monoclinic HfO2 (space group P21/c), Zr on Hf's site, net spin 0 μB at charge 0 and 1 μB at charge -1; DD-r2SCAN (remark: from an extrapolated curve; such barriers missed their lab check, and real ones can be far lower); classical capture barrier from the configuration-coordinate curves (electron capture at charge 0): 0.03 eV; Marcus capture barrier (electron capture at charge 0): 0.04 eV
alpha-quartz silicon(IV) oxide, Agᵢ defect, N↑ − N↓ equivalent to 1 μB at q = 0 and 0 μB at q = -1, higher-lying local minimum at q = 0; HISS (remark: one charge is never the lowest (negative U); such barriers missed their lab check, and real ones can be far lower); classical capture barrier from the configuration-coordinate curves (electron capture at charge 0): 1.68 eV; Marcus capture barrier (electron capture at charge 0): 1.88 eV; Marcus capture barrier (hole capture at charge -1): 2.43 eV
beta-trisilicon tetranitride, Se_N defect, N site, CN = 3 (Si), d_avg = 1.73 Å, M = 0 μB (q = +1), 1 μB (q = 0), metastable at q = +1; HISS (remark: one charge is never the lowest (negative U); one vibration describes it poorly; from an extrapolated curve; such barriers missed their lab check, and real ones can be far lower); classical capture barrier from the configuration-coordinate curves (electron capture at charge +1): 0.00 eV; Marcus capture barrier (electron capture at charge +1): 0.01 eV; Marcus capture barrier (hole capture at charge 0): 0.45 eV